r2SCAN+rVV10 predicts that a Mn3 Te4 V1(20-21) slab [P63/mmc, No. 194] (remark: may be polar) has a surface formation energy of 0.8 J m-2. r2SCAN predicts that a Fe1 Ir2 Mn3(114) slab [Imma, No. 74] has a surface formation energy of 2.3 J m-2. HSE06 gives Be1 Cd3 Te4 [I-42m, No. 121] a theoretical band gap Eg of 2.0 eV. r2SCAN+U predicts that CeTm2O4 [Pnma] (remark: 4f moments left out; the magnetic order is undecided) has a maximum atomic magnetic moment μ_max of 1.02 μB and a Js of 0.00 T. HSE06 gives Cr1 Cs1 Fe1 Li1 O9 V2 [P21/m, No. 11] a theoretical band gap Eg of 2.8 eV. r2SCAN+rVV10 gives F6 K4 Mg2 O6 Os1 Ta1 [I4/mmm, No. 139] a ΔHf of -2.9 eV atom⁻¹. r2SCAN gives Ga1 Nb1 O6 Ru1 [P-1, No. 2] a total magnetic moment per atom of 0.0 μ_B/atom. r2SCAN predicts that Bi1 Hg3 I1 Se4 [P63mc, No. 186] has a shear modulus G of 11 GPa and a Young's modulus of 27 GPa. r2SCAN+rVV10 predicts that As4 S4 Te2 [I41/amd, No. 141] has a total magnetic moment per atom of 0.0 μ_B/atom. r2SCAN gives Mg1 Mn3 Ni4 [P4/mmm, No. 123] (remark: the magnetic order is undecided) a maximum atomic magnetic moment μ_max of 3.73 μB, a Js of 0.00 T, an absolute DOS spin polarization at EF of 0.00 % and an energy of the lowest non-ferromagnetic order relative to the ferromagnetic state of -3 meV per magnetic atom. r2SCAN+rVV10 predicts that xenon dibromide [Imma, No. 74] has a volumetric mass density of 3.79 g/cm3 and a cohesive energy of 1.02 eV atom⁻¹. r2SCAN+rVV10 gives the (310) surface of Ca2SnS4 [Fd-3m] a surface formation energy of 0.8 J m-2. r2SCAN predicts that Fe1 Li4 Nb1 O11 Si2 [Pm, No. 6] has a cell volume per atom of 11 Å³/atom. r2SCAN predicts that Ba1 C1 V1 [P42/mmc, No. 131] has a volumetric mass density of 4.62 g/cm3, an E_compound − E_competing phases of 842 meV per atom, a cohesive energy of 4.35 eV atom⁻¹ and a N(EF) of 0.11 per eV per atom. r2SCAN+U+rVV10 gives Cu1 O3 V1 [R3c, No. 161] a theoretical direct band gap of 1.05 eV. r2SCAN predicts that Bi2 Mn1 Sr1 [I4/mmm, No. 139] has a magnetization μ_0M (r2SCAN) of 0.00 T.